Calculated properties

DFT (r2SCAN) gives BaCaSn (Pnma) a lattice thermal conductivity along the a axis at 300 K from the Boltzmann transport equation with r2SCAN of 1.50 W/mK, a component of the lattice thermal conductivity tensor along b at 300 K (DFT-r2SCAN, BTE) of 1.78 W/mK, a c-axis lattice thermal conductivity at 300 K from the Boltzmann transport equation with r2SCAN of 1.50 W/mK, a κ-weighted median phonon MFP (r2SCAN, BTE, 300 K) of 25.8 nm, an isotope-pure κ_ph at T = 300 K, averaged over directions (BTE, r2SCAN) of 1.62 W/mK and a proportion of heat-carrying phonon scattering due to four-phonon interactions in an r2SCAN BTE calculation at 300 K of 10.7 %.